First-principles data

Q: What does optB86b-vdW give for a 6-layer stack of BN in Ab Bc Ab Bc Ca Ab stacking (site letters run upward through the stack, cations lowercase and anions uppercase) (remark: not checked against measurements)?
A: The average electrostatic potential at the atoms of layer 2 relative to those of layer 1 (layers numbered from the bottom) is 157.0 mV, the average electrostatic potential at the atoms of layer 3 relative to those of layer 2 (layers numbered from the bottom) is -133.2 mV, the average electrostatic potential at the atoms of layer 4 relative to those of layer 3 (layers numbered from the bottom) is 140.7 mV, the average electrostatic potential at the atoms of layer 5 relative to those of layer 4 (layers numbered from the bottom) is 144.8 mV and the average electrostatic potential at the atoms of layer 6 relative to those of layer 5 (layers numbered from the bottom) is 117.8 mV.

Task: estimate the LDA on r2SCAN+rVV10 geometries result for a short-circuited W(110)/ZrO2(001)/W(110) capacitor with a polar Pca2_1 film (8 cation planes thick, bcc W strained to fit the film, abrupt single-domain model, polarization counted from cubic fluorite, with 1/2 F added for each outermost cation at its top interface) (remark: not checked against measurements).
Answer: difference in average electron barrier height of the two interfaces (polarization up minus down) 0.07 eV and energy difference between polarization states (up minus down) -0.08 J/m2

Q: What does HSE06-D3(BJ)//r2SCAN+rVV10 with a ωB97M-V cluster correction give for the reaction Ge-O-H* + ZrCl4 → Ge-O-ZrCl3* + HCl (next cycle's ligand exchange; following O-H* + GeCl4 → O-GeCl3* + HCl and then O-GeCl3* + H2O → O-GeCl2(OH)* + HCl and then O-GeCl2(OH)* + H2O → O-GeCl(OH)2* + HCl and then O-GeCl(OH)2* + H2O → O-Ge(OH)3* + HCl; the grafted Ge is bonded to one O of the surface) on α-cristobalite SiO2(101) at a hydroxyl coverage of 4.9 nm⁻² (one OH per silanol Si) (slab area 1.63 nm² per cell) (remark: not checked against measurements)?
A: The adsorption energy E_ads of the reactant (negative = exothermic) is -1.77 eV, the reaction energy after byproduct desorption, relative to the separated reactants is -0.49 eV, the reaction energy ΔEr before product desorption, referenced to the separated reactants is -0.99 eV and the E_des of the gas-phase product is 0.50 eV.

Task: estimate the r2SCAN+rVV10 result for the band of the rock of SH2 bonded to Zn (the lower in wavenumber of 2 such; 2 modes per cell) at the reacting site after the step S-H* + MoO2Cl2 → S-MoO2Cl* + HCl on zinc-blende ZnS(110), with one H2S for each top Zn, a third of them split into SH and H (1.2 nm² cell) (remark: the product may have lower forms).
Answer: harmonic band position averaged over modes with intensities as weights 589 cm-1 and harmonic frequency with H replaced by D 419 cm-1

Q: What does HSE06 give for Rh_Si in beta-silicon nitride in P63/m (charge 0, spin 1/2, about Cs symmetry, nucleus: N with 2 Si at 1.73 Å and 1 Rh at 2.00 Å, 2.0 Å from the atom with the most spin)?
A: The a_iso(¹⁴N) is 0.86 MHz, the nitrogen-14 anisotropic hyperfine parameter (A∥ − a)/2 is 3.52 MHz, the ¹⁴N quadrupole coupling constant e²qQ/h is -3.26 MHz, the EFG asymmetry parameter η is 0.75, the site spin magnetisation (Voronoi-cell integration) is 0.055 electrons and the net s-electron spin within the atom's projector augmented-wave sphere is 0.001 electrons.

Q: What does rev-vdW-DF2 give for Rh(EtCp)(CO)2 adsorbed on Rh(111) precovered with 5.7 NH per nm² (cell cross-section 1.57 nm^2) (remark: this method missed its lab check on clean surfaces)?
A: The ΔE_ads (negative for stable adsorption) is -2.46 eV.

Q: What does r2SCAN+rVV10//rev-vdW-DF2 give for the surface reaction CH3CH2OH* → CH3CH2O* + H* over Mo(110) in the presence of 2.3 adsorbed acac groups per nm² (1.75 nm² cell, acac: acetylacetonate) (remark: the same calculation in rev-vdW-DF2 missed its lab check on clean surfaces' barriers; the layer has a lower arrangement that the search missed; the barrier may be too high, as the path starts above the reactants' lowest state; any barrier to entering the layer is left out)?
A: The ETS − E(gas-phase reactant) is -0.48 eV.

Task: estimate the ωB97M-V//r2SCAN+rVV10 result for the ligand transfer F* + SiCl2(CH3)2 → Cl* + SiFCl(CH3)2, which hands Cl to a top Zn atom (originally bonded to 4 F and 1 O) on fluorinated wurtzite ZnO(10-10), with 11.9 F per nm² (1.34 nm² cell) (remark: r2SCAN+rVV10 missed its lab check on barriers; a higher saddle may lie on the way; a more strongly bound state lies off this path; the surface is metastable, as it has a lower form).
Answer: max_(i<j) (Ej − Ei) along the reaction path, including desorption 0.61 eV

Q: What does r2SCAN+rVV10 on rescaled PBEsol geometries give for adsorbed atomic B on the (0001) surface of ruthenium (Ru) in P63/mmc (unreconstructed, with the B step (close-packed, with a triangular microfacet), on the vicinal (01-19) surface with terraces 10.5 Å wide on average, between A and B steps in turn, one B per 8.1 Å of step) (remark: this method missed its lab check)?
A: The terrace-to-step segregation energy (lowest-energy site on each, positive for enrichment at steps) is 0.23 eV, the step energy change Δβ per unit length (B moved from terrace to step) is -28 meV/Å, the log₁₀(θ_step/θ_terrace) for the most favorable step and terrace sites in the dilute Boltzmann limit at 25 °C is 3.9, the log₁₀(θ_step/θ_terrace) for the most favorable step and terrace sites in the dilute Boltzmann limit at 200 °C is 2.4 and the log₁₀(θ_step/θ_terrace) for the most favorable step and terrace sites in the dilute Boltzmann limit at 400 °C is 1.7.

Q: What does PBEsol give for the RuAl(110)-supported Pt_5 cluster (bare support) (adsorption only, no surface reaction) (remark: the same calculation in r2SCAN+rVV10 missed its lab check; a larger cell may hold a lower, longer shape)?
A: The ΔE(upright or heaped − flat-lying) is 1.21 eV.

Task: estimate the detailed balance with unit sticking on r2SCAN+rVV10//rev-vdW-DF2 result for Al(C2H5)2Cp adsorbed on Al-terminated D023-ZrAl3(110) (remark: the same calculation in rev-vdW-DF2 missed its lab check on binding energies; some starts fell apart, so it may be short-lived).
Answer: log10(k_des/s⁻¹) at 200 °C 2.9, log10(k_des/s⁻¹) at 300 °C 5.7 and log10(k_des/s⁻¹) at 400 °C 7.6

Task: estimate the ωB97M-V/SMD//B3LYP-D4 result for the transition state in the aqueous cleavage of the Ge-H bond of GeH2(SiH3)-H (a cluster model of SiGe) by F⁻ (3 further explicit waters, etchant at 1 mol/L, direct path with no adduct; at this point: Ge-F forms, Ge-O forms, Ge-H breaks and H transfer).
Answer: Wiberg bond index of the Ge–H bond to the leaving group 0.20, intrinsic atomic orbital partial charge on the central germanium atom 0.62 e and IAO-derived partial atomic charge on the H being displaced -0.24 e

Q: What does r2SCAN on HSE06 geometries give for the Y_Zr–Sc_Hf pair in HZO (HfZrO4) in Pc (polar orthorhombic phase, Hf and Zr in alternate (001) planes, charge -1, spin 1/2, about C1 symmetry, nucleus: Hf with 7 O at 2.04 to 2.22 Å, 2.17 Å from the atom with the most spin) (remark: this charge is never the stable one; the isotropic part lacks core polarization)?
A: The isotropic hyperfine coupling constant of ¹⁷⁷Hf is -18.6 MHz and the ¹⁷⁷Hf dipolar HFC A_dip (A∥ = A_iso + 2A_dip) is -0.57 MHz.

Q: What does PBEsol on r2SCAN geometries give for Be hopping between interstitial positions in tungsten disilicide (WSi2) in I4/mmm (remark: not checked against measurements)?
A: The energy barrier for migration parallel to [001] is 2.79 eV and the upper bound on the barrier to 3D long-range migration, Em is 3.16 eV.

Task: estimate the ωB97M-V/SMD//B3LYP-D4 with 12 explicit outer waters result for [Co(C3H4N2)3(H2O)3]²⁺(aq) (octahedral, quartet, ligand bound by 3 ring N, protonated at ring N ×3; ligand, in any protonation state: imidazole).
Answer: net intrinsic atomic orbital charge of the outer-sphere water molecules 0.41 e

Q: What does LAK ΔSCF on r2SCAN geometries give for an O atom (neighbours In at 2.07 Å (which has 5 O), In at 2.14 Å (4 O), In at 2.20 Å (6 O); 2.36 Å from the defect) at an O vacancy (charge +2; the missing O was bonded to 4 In; nearest metals In at 2.2 Å, In at 2.5 Å, In at 2.5 Å, In at 2.6 Å and In at 3.1 Å) in In-Ga-Zn oxide (amorphous, 4:1:1 metal atomic ratio) (remark: not checked against measurements; a learned potential made the glass; without the cell's charged background, about 0.2 eV higher per unit of positive charge)?
A: The O 1s core-level binding energy shift relative to the O average in the defect-free film is 0.56 eV.

Task: estimate the r2SCAN on HSE06 geometries result for the Y_Zr–Cl_O pair in monoclinic zirconia (charge +1, spin 1/2, on the O site with 3 Zr at a mean 2.09 Å, about C1 symmetry, nucleus: Zr with 6 O at 2.02 to 2.30 Å and 1 Cl at 2.47 Å, 2.3 Å from the atom with the most spin) (remark: this charge is never the stable one).
Answer: quadrupole interaction constant eQV_zz/h for zirconium-91 50.8 MHz and site spin magnetisation (Voronoi-cell integration) -0.008 electrons

Task: estimate the PBE0-D3(BJ)//ωB97X-D3(BJ) result for gaseous TePh2 (name: diphenyltellurium) (remark: not checked against measurements).
Answer: IP_vert 7.27 eV and adiabatic ionization potential 7.16 eV

Task: estimate the r2SCAN+rVV10 result for a Mn monomer on bare InAs(110) (remark: a lower site may have been missed).
Answer: nearest-neighbour distance to As at the saddle point for the most facile hop 2.59 angstrom, adatom height at the transition state of the easiest hop, relative to the clean surface's outermost atom -0.04 angstrom, Bader charge at the saddle point of the lowest-barrier hop 0.78 e and adatom local spin magnetic moment, magnitude, by Hirshfeld analysis at the saddle of the minimum-barrier hop 4.59 μB

Q: What does r2SCAN+rVV10 give for bulk diffusion of H in Ir (remark: the same calculation in r2SCAN missed its lab check)?
A: The diffusion barrier of interstitial H is 0.33 eV.

Task: estimate the r2SCAN+rVV10 result for the (100) surface of body-centred tetragonal (P42/mnm) GaN (no adsorbates, lowest of the terminations tested) (remark: not checked against measurements).
Answer: surface formation energy 1.49 J/m2

Task: estimate the r2SCAN result for Te on Sb's site next to Zn on Ga's site in zinc-blende GaSb in F-43m (in its lowest form at each charge) (remark: not checked against measurements).
Answer: relaxation volume ΔV_rel of the 0 charge state 1.2 Å3, slope of the defect formation energy versus biaxial strain in the (001) plane (tensile positive) for charge state 0 -4 meV/%, strain derivative of the defect formation energy for uniaxial stress along [110] (tensile strain positive), charge state 0, minimum over defect orientations -3 meV/% and strain sensitivity of the defect formation energy under [110] uniaxial tensile stress, signed maximum over orientations (q = 0) -1 meV/%

Q: What does r2SCAN give for an O atom (bonded to 3 Ga; 2.59 Å from the defect) at interstitial H (charge -1; as H on metal; nearest metals Ga at 1.8 Å, In at 2.0 Å, In at 2.7 Å, Ga at 3.2 Å and In at 3.4 Å) in amorphous In-Ga oxide (In:Ga = 1:2) (remark: such values missed their lab check; a learned potential made the glass; usually not the lowest form at this charge)?
A: The C_Q(¹⁷O) is 4.44 MHz and the EFG asymmetry parameter η is 0.71.

Q: What does PBEsol give for Zn substituting for Al at the Σ3 (111)[1-10] symmetric tilt grain boundary in IrAl with the CsCl structure (areal solute density 1/0.62 nm⁻²) (remark: not checked against measurements)?
A: The segregation energy at the most stable site, relative to a substitutional site in bulk IrAl (negative = favorable segregation) is 0.29 eV.